amorphous SiO2 surface with an OH density of 4.1 nm⁻², reaction [C4H10O3P]* + Mo(cht)(CO)3 → [C4H10O3P]Mo(cht)(CO)2* + CO (Mo(cht)(CO)3 = tricarbonyl(cycloheptatriene)molybdenum) at a full inhibitor layer of butylphosphonic acid (bound by BuPO3H2 + OH* → PC4H10O3* + H2O; 3.4 per nm²), A = 1.45 nm², P = 10 Pa / transition-state theory on optB88-vdW//r2SCAN+rVV10 (remark: not checked against measurements; a spectator ligand has slipped on or left its metal; an unconfirmed saddle; one patch of a glass that a learned potential made; the slab has a lower form; with estimated vibrations) / Ea(from adsorbed state, 250 °C) in the Arrhenius rate law: 1.59 eV / log10[k(250 °C)/s⁻¹] for the adsorbed precursor state reacting: -2.7 / log10(k_rev/s⁻¹) at 250 °C: 8.7 / log10 of the reactive sticking coefficient at 250 °C: -14.4
Si(100)-(2×1):H with one H per dimer atom, reaction Si-H* + Ru(EtCp)2 → Si-Ru(EtCp)* + EtCpH (Ru(EtCp)2 = bis(ethylcyclopentadienyl)ruthenium) at a full inhibitor layer of butylphosphonic acid (bound by BuPO3H2 + H* → PC4H10O3* + H2; 5.1 per nm²), A = 1.18 nm², P = 10 Pa / transition-state theory on r2SCAN+rVV10 (remark: not checked against measurements; a surface atom is drawn up, over an unknown barrier; from a constrained structure, not a true saddle; its electronic state is in doubt; other bonds change too; with estimated vibrations) / Ea(from adsorbed state, 250 °C) in the Arrhenius rate law: 6.31 eV / lg(A/s⁻¹) for the forward reaction of the adsorbed reactant, T = 250 °C: 11.4 / log10[k(250 °C)/s⁻¹] for the adsorbed precursor state reacting: -49.4 / log10 of the reactive sticking coefficient at 250 °C: -62.8
amorphous Si3N4 with 4.3 NH2 and 4.3 NH per nm², reaction N-H* + WCl5 → N-WCl4* + HCl at a full inhibitor layer of acetylacetone (enol) (bound by Hacac + NH2* → C5H7O2* + NH3; 3.4 per nm²), less one molecule per cell,, 1.16 nm² cell, gas at 10 Pa / transition-state theory on optB88-vdW//r2SCAN+rVV10 (remark: not checked against measurements; from a constrained structure, not a true saddle; its edge-sharing tetrahedra may be unusually reactive; one patch of a glass that a learned potential made; the slab has a lower form; the true top may be higher; with estimated vibrations) / Ea(from adsorbed state, 400 °C) in the Arrhenius rate law: 2.08 eV / log10[k(400 °C)/s⁻¹] for the adsorbed precursor state reacting: -2.3 / log10 of the reactive sticking coefficient at 400 °C: -7.2
clean TiN(100), reaction Ru(EtCp)2 → C14H17Ru* + H* (by C-H scission, on the surface's metal atoms; Ru(EtCp)2 = bis(ethylcyclopentadienyl)ruthenium) at a full inhibitor layer of trimethoxy(propyl)silane (bound by Si(nPr)(OMe)3 → SiC5H13O2* + CH3O*; 1.7 per nm²), A = 1.78 nm², P = 10 Pa / transition-state theory on optB88-vdW//r2SCAN+rVV10 (remark: not checked against measurements; from a constrained structure, not a true saddle; its electronic state is in doubt; other bonds change too; with estimated vibrations) / Ea(from adsorbed state, 250 °C) in the Arrhenius rate law: 2.12 eV / log10[k(250 °C)/s⁻¹] for the adsorbed precursor state reacting: -6.9
amorphous TiO2 with 4.1 OH per nm², reaction O-H* + RuO4 → O-RuO3(OH)*, 1.46 nm² cell, gas at 10 Pa / transition-state theory on optB88-vdW//r2SCAN+rVV10 (remark: r2SCAN+rVV10 missed its lab check on sticking probabilities; one patch of a glass that a learned potential made) / Ea(from adsorbed state, 250 °C) in the Arrhenius rate law: 1.10 eV / log10[k(250 °C)/s⁻¹] for the adsorbed precursor state reacting: 0.8 / log10(k_rev/s⁻¹) at 250 °C: 9.4 / base-10 logarithm of the per-site forward rate in s⁻¹ at 250 °C, assuming no reverse reaction: -6.4
clean (110) facet of Mo, reaction Mo(CO)6 → Mo(CO)5* + CO* at a full inhibitor layer of butylamine (bound by BuNH2 → C4H10N* + ½ H2; 5.9 per nm²), A = 1.54 nm², P = 10 Pa / transition-state theory on r2SCAN+rVV10 (remark: not checked against measurements; from a constrained structure, not a true saddle; the inhibitors move aside, over an unknown barrier; the top may be a constrained point on the way into the layer; with estimated vibrations) / Ea(from adsorbed state, 250 °C) in the Arrhenius rate law: 2.91 eV / lg(A/s⁻¹) for the forward reaction of the adsorbed reactant, T = 250 °C: 9.4 / log10[k(250 °C)/s⁻¹] for the adsorbed precursor state reacting: -18.6 / log10 of the reactive sticking coefficient at 250 °C: -32.3
amorphous Al2O3 surface with an OH density of 7.2 nm⁻², reaction O-H* + MoO2Cl2 → O-MoO2Cl* + HCl at a full inhibitor layer of HCOOH (bound by HCOOH + OH* → CHO2* + H2O; 4.5 per nm²), less one molecule per cell,, A = 1.11 nm², P = 10 Pa / transition-state theory on HSE06-D3(BJ)//r2SCAN+rVV10 (remark: not checked against measurements; an unconfirmed saddle; one patch of a glass that a learned potential made; the slab has a lower form; with estimated vibrations) / Ea(from adsorbed state, 400 °C) in the Arrhenius rate law: 1.20 eV / log10[k(400 °C)/s⁻¹] for the adsorbed precursor state reacting: 4.3 / log10(k_rev/s⁻¹) at 400 °C: 9.4 / log10 of the reactive sticking coefficient at 400 °C: -7.0
clean (111) facet of Cu, reaction [C6H6N]* + HfCp(NMe2)3 → NMe2* + [C6H6N]Hf(C5H5)(NMe2)2 (HfCp(NMe2)3 = (cyclopentadienyl)tris(dimethylamido)hafnium) at a full inhibitor layer of aniline (bound by aniline → C6H6N* + ½ H2; 5.4 per nm²), A = 1.48 nm², P = 10 Pa / transition-state theory on optB88-vdW//r2SCAN+rVV10 (remark: not checked against measurements; a surface atom is drawn up, over an unknown barrier; an inhibitor lifts off the surface, over an unknown barrier; from a constrained structure, not a true saddle; with estimated vibrations) / Ea(from adsorbed state, 250 °C) in the Arrhenius rate law: 2.46 eV / log10[k(250 °C)/s⁻¹] for the adsorbed precursor state reacting: -10.9 / log10 of the reactive sticking coefficient at 250 °C: -23.5
amorphous HfO2 surface with an OH density of 6.7 nm⁻², reaction O-H* + Ru(EtCp)2 → O-Ru(EtCp)* + EtCpH (Ru(EtCp)2 = bis(ethylcyclopentadienyl)ruthenium) at a full inhibitor layer of acetylacetone (enol) (bound by Hacac + OH* → C5H7O2* + H2O; 3.3 per nm²), less one molecule per cell,, A = 1.19 nm², P = 10 Pa / transition-state theory on rev-vdW-DF2//r2SCAN+rVV10 (remark: not checked against measurements; a higher saddle may lie on the way; crowded by its periodic images; from a constrained structure, not a true saddle; one patch of a glass that a learned potential made; with estimated vibrations) / Ea(from adsorbed state, 250 °C) in the Arrhenius rate law: 3.13 eV / log10[k(250 °C)/s⁻¹] for the adsorbed precursor state reacting: -17.7
amorphous WO3 with 4.1 OH per nm² (a model of tungsten's native oxide), reaction [C4H9S]* + MoO2Cl2 → Cl* + [C4H9S]MoO2Cl at a full inhibitor layer of butanethiol (bound by BuSH + OH* → C4H9S* + H2O; 4.1 per nm²), less one molecule per cell,, 1.46 nm² cell, gas at 10 Pa / transition-state theory on r2SCAN+rVV10 (remark: not checked against measurements; from a constrained structure, not a true saddle; one patch of a glass that a learned potential made; with estimated vibrations) / Ea(from adsorbed state, 400 °C) in the Arrhenius rate law: 1.08 eV / lg(A/s⁻¹) for the forward reaction of the adsorbed reactant, T = 400 °C: 13.2 / log10[k(400 °C)/s⁻¹] for the adsorbed precursor state reacting: 5.1 / log10 of the reactive sticking coefficient at 400 °C: -6.6
bare W(110), reaction [C2H3O2]* + HfCp2Cl2 → Cl* + [C2H3O2]Hf(C5H5)2Cl* (HfCp2Cl2 = dichlorobis(cyclopentadienyl)hafnium) at a full inhibitor layer of acetic acid (bound by AcOH → C2H3O2* + ½ H2; 7.4 per nm²), less one molecule per cell,, 1.48 nm² cell, gas at 10 Pa / transition-state theory on rev-vdW-DF2//r2SCAN+rVV10 (remark: not checked against measurements; a structure isn't fully relaxed; an upper limit; from a constrained structure, not a true saddle; its electronic state is in doubt; the true top may be higher; with estimated vibrations) / Ea(from adsorbed state, 250 °C) in the Arrhenius rate law: 2.09 eV / log10[k(250 °C)/s⁻¹] for the adsorbed precursor state reacting: -8.1
amorphous MoO3 with an OH density of 4.1 nm⁻², as a model of native Mo oxide, reaction O-H* + Hf(NMe2)4 → O-Hf(NMe2)3* + HNMe2 (Hf(NMe2)4 = tetrakis(dimethylamido)hafnium) at a full inhibitor layer of ethanol (bound by EtOH + OH* → C2H5O* + H2O; 3.4 per nm²), less one molecule per cell,, A = 1.46 nm², P = 10 Pa / transition-state theory on HSE06-D3(BJ)//r2SCAN+rVV10 (remark: not checked against measurements; a structure isn't fully relaxed; from a constrained structure, not a true saddle; its electronic state is in doubt; may be too low, as electrons probably enter the slab's coarsely sampled conduction band; one patch of a glass that a learned potential made; the true top may be higher; with estimated vibrations) / Ea(from adsorbed state, 250 °C) in the Arrhenius rate law: 0.30 eV / log10[k(250 °C)/s⁻¹] for the adsorbed precursor state reacting: 10.2 / log10(k_rev/s⁻¹) at 250 °C: 10.4 / log10 of the reactive sticking coefficient at 250 °C: 0.0